monoclinic Pd8Sn3 in #12 (under uniaxial strain of +3% in the [100] direction) was studied in HSE (remark: doubtful: the average over energy may be far from the value at the Fermi level itself, and can even change the other way), where its density of states within about 0.4 eV of the Fermi energy equals 0.310 states/eV per atom. chalcopyrite LiInTe2 was studied in rSCAN, where its mh* (harmonic average over directions) equals 0.411 m_0. Within PET-OMat-S (machine-learned potential), tetragonal ordered Hg0.5Mg0.5Se0.5Te0.5 in #115 is found to have a lowest q = 0 optical phonon frequency ν_opt (minus sign if imaginary) of 24.57 cm-1. Within HSE03, V3Co in Pm-3n (+3% uniaxial strain along [110], other dimensions held) is found to have an energy difference ΔE with respect to the unstrained lattice of 12.65 meV/atom and a stress along the uniaxial loading direction (positive for tension) of 10.92 GPa. Within HLE16, tetragonal Ca3PClBr2 in #123 is found to have a relative permittivity εr (electronic contribution, averaged over directions) of 3.989, a direction-averaged n(0) of 1.997 and a birefringence Δn (ne − no) of 0.029. monoclinic Si7C in #6 was studied in r²SCAN, where its volume equals 17.3 Å3/atom. Within GGA-PBEsol, UTi2 in Fd-3m is found to have a mass per unit volume of 10.43 g/cm³, an average nearest-neighbor distance of 2.811 angstrom, an a-axis length of 7.519 angstrom and an average of the 6 shortest interatomic distances from the Ti site of 2.659 angstrom. Mn2Cl2BrI in R3m was studied in HSE, where its calculated band gap Eg equals 2.91 eV.